tetragonal Mg(ClO$_4$)$_2$ (No. 119), compare: mixture
functional: PBEsol against the same mixture
PBEsol energy relative to the mixture of competing phases: 47 meV per atom

orthorhombic Mg$_3$CdS$_4$ (No. 31), compare: mixture
functional: PBEsol against the same mixture
PBEsol energy relative to the mixture of competing phases: 52 meV per atom

monoclinic Cu$_2$Mn$_3$O$_8$ (No. 12), compare: mixture
functional: PBEsol against the same mixture
PBEsol energy relative to the mixture of competing phases: 24 meV per atom

Ta2CN (R-3m), compare: mixture
functional: PBEsol against the same mixture
PBEsol energy relative to the mixture of competing phases: 100 meV per atom

tetragonal BaPd$_4$Ge$_4$ (No. 97), compare: mixture
functional: PBEsol against the same mixture
PBEsol energy relative to the mixture of competing phases: 37 meV per atom

tetragonal SrMnCl$_4$ (No. 88), compare: mixture
functional: PBEsol against the same mixture
PBEsol energy relative to the mixture of competing phases: 19 meV per atom

Li2Pd2Sn (R3m), compare: mixture
functional: PBEsol against the same mixture
PBEsol energy relative to the mixture of competing phases: 18 meV per atom

VO (Pmmn), compare: mixture
functional: PBEsol against the same mixture
PBEsol energy relative to the mixture of competing phases: 158 meV per atom

CaNi3In2 (P6/mmm), compare: mixture
functional: PBEsol against the same mixture
PBEsol energy relative to the mixture of competing phases: 7 meV per atom

orthorhombic LiScZrO$_4$ (No. 26), compare: mixture
functional: PBEsol against the same mixture
PBEsol energy relative to the mixture of competing phases: 46 meV per atom

orthorhombic VCr$_2$C$_2$ (No. 63), compare: mixture
functional: PBEsol against the same mixture
PBEsol energy relative to the mixture of competing phases: 81 meV per atom

monoclinic Be$_6$B$_2$O$_9$ (No. 4), compare: mixture
functional: PBEsol against the same mixture
PBEsol energy relative to the mixture of competing phases: 20 meV per atom

cubic Cd$_2$Pt$_2$O$_7$ (No. 227), compare: mixture
functional: PBEsol against the same mixture
PBEsol energy relative to the mixture of competing phases: -29 meV per atom

Hg6B8O15 (P2/c), compare: mixture
functional: PBEsol against the same mixture
PBEsol energy relative to the mixture of competing phases: 48 meV per atom

rhombohedral Ba$_3$Ac$_2$Sb$_2$Se$_3$ (No. 160), compare: mixture
functional: PBEsol against the same mixture
PBEsol energy relative to the mixture of competing phases: 42 meV per atom

Mn2CuGa (P4/nmm), compare: mixture
functional: PBEsol against the same mixture
PBEsol energy relative to the mixture of competing phases: -31 meV per atom